Calculated properties

formula  space group  system  functional  remark  result
ordered BiAl0.5Ga0.5O3  Pcc2  -  PBEsol  -  hole mass (harmonic mean over directions) 1.265 m_e; energy of mixing from BiGaO3 and BiAlO3 in the Pcca structure 2.400 meV/atom
BaSr2RhO5  Immm  -  r²SCAN-L  -  density of states within about 0.2 eV of the Fermi level 0.518 states/eV per atom; spin polarisation near the Fermi level -6.12 %; largest spin moment on one atom 0.151 μB
C4 Ta2 W1 Zr1  I-4m2  V_W^{×}, 32-atom host supercell  r²SCAN  -  density of states within about 0.4 eV of the Fermi level 0.289 states/eV per atom
Ge1 Nb1 O6 Sc1  P42nm  Ge_Nb^{×}, 36-atom host supercell  BEEF-vdW  doubtful: the moment doesn't fit the electron count, so bands are partly filled on this k-mesh  net spin moment of the cell 0.772 μB; largest spin moment on one atom 0.117 μB
Cd1 Pb1 Rb2  Cmcm  In_Pb, substituted fraction x = 1/8  LDA  doubtful: it includes the strain energy of another functional's geometry  substitution energy 0.66 eV
AgBC4N4  P-43m  Sc substituting for Ag, 1 in 4  mBEEF  -  computed widest gap near the Fermi level 3.438 eV; computed gap between filled and empty levels 0.543 eV
Nb2 Si6 Ta1  C222  -  PBEsol  -  transverse speed of sound in a polycrystal 4.653 km/s; elastic Debye temperature 628.7 K
Bi2 Ge1 S2 Te2  R3m  nanosheet, 1-layer slab  r²SCAN+rVV10  doubtful  ionization potential 4.91 eV
ordered Cd0.4Zn0.6S0.2Se0.8(100) surface  C2  film thickness 18.2 Å  r²SCAN  -  computed smallest direct gap 1.208 eV
ordered Ga0.5Al0.5P0.5As0.5  Pmm2  Hg_Al, substituted fraction x = 1/8  r²SCAN  doubtful  substitution energy 2.46 eV
Ga1 Sb3 Zr2  P-4m2  W_Zr, substituted fraction x = 1/8  vdW-DF3-opt2  doubtful: it includes the strain energy of another functional's geometry  substitution energy 2.73 eV
Cr2 S6 Ta1  P-31m  -  r²SCAN+D3(BJ)  doubtful: the cell and its end members may not have kept one structure  energy of mixing from TaS2 and CrS2 in the P-3m1 structure -253.5 meV/atom